boron nitride (BN), atomically thin sheet / DFT-HSE06 / electron affinity: 0.95 eV
MoS2, sheet, +3% uniaxial strain along a shortest lattice vector / DFT-r2SCAN / electron affinity: 4.58 eV
Br6Mg2Sn, atomically thin sheet, +3% biaxial strain in its plane / HSE06@PBE / electron affinity: 3.43 eV
SSeSn, atomically thin sheet / DFT-PBE (remark: doubtful) / electron affinity: 5.43 eV
CdBr2, sheet / DFT-PBEsol / electron affinity: 3.88 eV
InSe, sheet, -0.8% uniaxial strain in its plane, at right angles to a shortest lattice vector / DFT-PBEsol / electron affinity: 4.31 eV
AsSbSe2Te, atomically thin sheet / DFT (LDA) (remark: doubtful) / electron affinity: 4.64 eV
arsenic(III) sulfide (As2S3), atomically thin sheet, on the lattice of As2Se3 / revPBE+D3 / electron affinity: 5.06 eV
Hf2S8SnTi, atomically thin sheet, +0.5% uniaxial strain in its plane, at right angles to a shortest lattice vector / HSEsol / electron affinity: 5.53 eV
boron antimonide (BSb), atomically thin sheet / DFT-PBEsol / electron affinity: 4.25 eV
HfS6Sn2, atomically thin sheet / DFT-PBE / electron affinity: 5.63 eV
Br4CuSb, atomically thin sheet / DFT (LDA) / electron affinity: 4.53 eV